Simulation summary

crystal, space group, system, theory, remark, result
amorphous GaZnO_x (Ga/Zn = 1/2), -, "O vacancy holding one H (charge 0; as H on metal; the missing O was bonded to 1 Ga and 2 Zn; nearest metals Zn at 1.4 Å, Zn at 2.0 Å, Ga at 2.6 Å, Ga at 3.2 Å and Zn at 3.5 Å)", DFT (r2SCAN), not checked against measurements; a learned potential made the glass; this form is never the stable one in HSE06, "standard deviation of the whole ESR pattern from In, Ga and H hyperfine splittings 55.0 mT; standard deviation of the whole ESR pattern from In, Ga and H hyperfine splittings (without the nucleus that adds most) 0.7 mT; participation ratio of the spin (as a share of a cell of about 160 atoms) 0.049"
4-atom molybdenum cluster on the α-cristobalite SiO2(101) surface functionalized with 4.9 NH2 groups per nm², -, "lowest form found, unreacted with the surface", DFT (PBEsol), "the same calculation in r2SCAN+rVV10 missed its lab check; the surface is metastable, as it has a lower form", binding energy per atom against isolated adatoms (positive if bound) 3.35 eV; energy per atom relative to the bulk metal 3.36 eV; binding energy per atom against free atoms (positive if bound) 3.76 eV; energy to split into adsorbed clusters of 2 and 2 atoms 3.04 eV
the reaction Cu(acac)2(g) + 8 Al(CH3)2Cl(g) → CuAl2(s) + 2 Al(acac)(CH3)2(g) + 4 Al(CH3)Cl2(g) + 8 CH3(g), -, acac: acetylacetonate, RPBE//rev-vdW-DF2, "this method missed its lab check, putting depositions too far uphill", electronic reaction energy 8.99 eV; reaction free energy with each gas at 1 bar (200 °C) 5.57 eV; reaction free energy with each gas at 1 bar (300 °C) 4.99 eV; reaction free energy with each gas at 1 bar (400 °C) 4.41 eV
C on Si's site near the interface of nitrided SiO2 on 4H-SiC(11-20), -, "3.7 Å into the 4H-SiC from interface 2, at a site bonded to 4 C", HISS, one site in one model; the same calculation in HSE06 missed its lab check, transition level above valence band of 4H-SiC (+1/0) 0.23 eV; transition level above valence band of 4H-SiC (0/-1) 3.64 eV
hcp titanium, -, "Mg–vacancy pair moving on the Ti sublattice, path: the lowest for long-range travel within one plane", DFT (r2SCAN), -, migration barrier 0.58 eV
"Ge–Kr pair (neutral atoms, isolated)", -, "lowest electronic state found, relative to the separate atoms", scalar-relativistic PBE0, not checked against measurements, interaction energy (0.25 Å apart) 11642.8 eV; interaction energy (0.3 Å apart) 7507.7 eV; interaction energy (0.35 Å apart) 5016.8 eV; interaction energy (0.4 Å apart) 3510.9 eV; interaction energy (0.45 Å apart) 2506.5 eV; interaction energy (0.5 Å apart) 1831.8 eV
Ta3N5, Cmcm, "Cr on Ta's site, on the 8f site with 6 N neighbours at a mean 2.09 Å", DFT (r2SCAN), -, Bader charge of the Cr atom (defect charge +1) 1.91 e; Bader charge of the Cr atom (defect charge 0) 1.86 e; Bader charge of the Cr atom (defect charge -1) 1.81 e; Bader charge of the Cr atom (defect charge -2) 1.67 e
5-atom Bi cluster on the unpassivated (001) surface of β-Mo2N-type tetragonal W2N, -, "lowest form found, unreacted with the surface", DFT (PBEsol), "the same calculation in r2SCAN+rVV10 missed its lab check; a much lower form may have been missed; the surface is metastable, as it has a lower form", binding energy per atom against isolated adatoms (positive if bound) -0.49 eV; energy to detach one atom as an isolated adatom -0.28 eV; binding energy per atom against free atoms (positive if bound) 4.32 eV